Computed values

In-terminated InAs(001)/HfO2 heterostructure, Hf atom (bonded to 5 O at 1.94 to 2.11 Å; 2.0 Å into the amorphous HfO2 from the interface) in a stack by HSE06 hybrid DFT (remark: one small model of the interface) → intrinsic-atomic-orbital (IAO) charge of Hf (ground state) 1.53 e
isolated neutral Al–Tc diatomic system, head-on impact, CM-frame energies, lowest electronic state obtained by scalar-relativistic ωB97M-V (remark: not checked against measurements) → distance of closest approach (at 1 eV) 1.783 Å, distance of closest approach (at 3 eV) 1.677 Å, distance of closest approach (at 10 eV) 1.489 Å, distance of closest approach (at 30 eV) 1.263 Å, distance of closest approach (at 100 eV) 0.995 Å, distance of closest approach (at 300 eV) 0.747 Å
Al monovacancy on the mixed Al–Zr termination of L1_2-ordered Zr3Al(100), terminating atoms displaced, lowest energy found at the periodicity of the truncated bulk by DFT (PBEsol) (remark: not checked against measurements) → effective formation energy (against the bulk, stoichiometric crystal at 300 °C) 1.03 eV
gas-phase dissociative electron attachment e⁻ + YH(OEt)2 → Y(OEt)2 + H⁻ by r²SCAN-D4//ωB97X-D3(BJ) (remark: not checked against measurements) → thermochemical threshold energy at 0 K 2.11 eV
gas-phase reaction CoCp(CO) + B(OH)(OSiH3)2 → CoH(OB(OSiH3)2)Cp(CO), second reactant: a molecular model of boron's hydroxyl; surface modeled: silica by ωB97X-D3(BJ) → activation entropy at 298 K and 1 bar (from separated reactants, triplet path) -172.1 J/(mol K), zero-point contribution to the activation enthalpy (from separated reactants, triplet path) -13.5 kJ/mol
the reaction Ru(chd)(CO)3* + O* → Ru(CO)3* + cyclo[CH(O)CH2CH2CHCHCH]* on Ru(0001) precovered with 7.5 O per nm², 1.59 nm² cell, chd: 1,3-cyclohexadiene by rev-vdW-DF2 (remark: this method missed its lab check on clean surfaces' barriers; the barrier may be too high, as the path starts above the reactants' lowest state; only an estimate, as no saddle converged; the clean surface's cell may differ in width; the clean surface's value is doubtful) → energy of the transition state less that on the clean surface, both relative to the gas 2.77 eV
bare AlN(10-10), surface Al atom (bonded to 3 N, and to C of the adsorbate; level with the adsorbate-free surface's top heavy atom) beside intact adsorbed AlMe2Cl, coverage 1.08 per nm² by r²SCAN ΔSCF on r²SCAN+rVV10 geometries (remark: its lab check passed, but had no case like this; at best metastable, as a reacted form is lower) → core-level Al 2p3/2 binding-energy shift (relative to the substrate's own line) 0.78 eV, initial-state part of the Al 2p3/2 shift (relative to the substrate's own line) 0.65 eV, final-state (screening) part of the Al 2p3/2 shift (relative to the substrate's own line) 0.13 eV
fcc Ag(111) / fcc Rh(111) interface, stacking from bottom to top, 13:16 coincidence cell, strain ≤ 1.4%, close-packed rows rotated by 14° from one crystal to the next by LAK + Landauer transport (remark: the same calculation in r2SCAN missed its lab check; an idealized interface) → specific resistance 0.566 fΩ m², mean electron reflection probability (incident from the lower Ag) 15.7 %, mean electron reflection probability (incident from the upper Rh) 67.3 %, Landauer conductance per area 0.7331 ×10¹⁵ S/m²
a single Rh adatom at a close-packed step of Rh(100) by r²SCAN+rVV10 (remark: this method missed its lab check on metal adatoms; the program warned about an electronic state; the slab's magnetism may be an artefact) → adsorption energy at the step's foot, from the free atom (negative if bound) -5.450 eV
clean AlAs (110), reaction AsH2C(CH3)3(g) → AsHC(CH3)3* + H* (dissociative adsorption; AsHC(CH3)3 goes to the Al atom and H to the As atom) at two bonded surface atoms (bare Al and bare As), lateral cell area of 1.36 nm² by rev-vdW-DF2//r²SCAN+rVV10 (remark: not checked against measurements) → adsorption energy before reaction (negative if bound) -1.00 eV, reaction energy (from the separated reactants to the product) -0.72 eV
beta-Si3N4 (P63/m), defect pair of N-site C and Si-site C (C_N–C_Si), charge +1, C1 symmetry, local vibrational mode: the highest of 4, in a phonon gap by PBEsol at r²SCAN's lattice (remark: its lab check passed, but had no case like this; the structure may be metastable in r2SCAN) → harmonic wavenumber (84-site cell, one k-point) 805 cm-1
amorphous Ga-Zn oxide (Ga:Zn = 1:2), Zn atom (bonded to 4 O; 1.61 Å from the defect) at an O vacancy (charge +2; the missing O was bonded to 2 Ga and 2 Zn; nearest metals Zn at 1.6 Å, Zn at 2.1 Å, Ga at 2.4 Å, Ga at 2.9 Å and Zn at 3.1 Å) by HSE06 on r²SCAN geometries (remark: such values missed their lab check; a learned potential made the glass; includes a lasting rearrangement of the glass) → quadrupole coupling C_Q of ⁶⁷Zn -15.0 MHz
CH3F* on Si-terminated PtSi(011) (setting with b < a < c) by r²SCAN+rVV10//rev-vdW-DF2 (remark: the same calculation in rev-vdW-DF2 missed its lab check) → adsorption energy (negative if bound) -0.24 eV, formation energy (against CH4(g), HF(g) and H2(g)) 0.96 eV
cuprite (Cu2O), O-site S (S_O) by DD-RSH-CAM → only stable charge 0.00 e
isolated neutral Ne–Ti diatomic system, lowest-lying state found, unrestricted orbitals by scalar-relativistic LDA (remark: unlike r2SCAN's) → net number of unpaired spins (0.125 Å apart) 0.00, net number of unpaired spins (0.15 Å apart) 0.00, net number of unpaired spins (1.8 Å apart) 2
isolated neutral S–Ba diatomic system, head-on impact, CM-frame energies, lowest electronic state obtained by scalar-relativistic CCSD(T) (remark: not checked against measurements) → distance of closest approach (at 1 eV) 1.927 Å, distance of closest approach (at 3 eV) 1.850 Å, distance of closest approach (at 10 eV) 1.676 Å, distance of closest approach (at 30 eV) 1.438 Å, distance of closest approach (at 100 eV) 1.142 Å, distance of closest approach (at 300 eV) 0.849 Å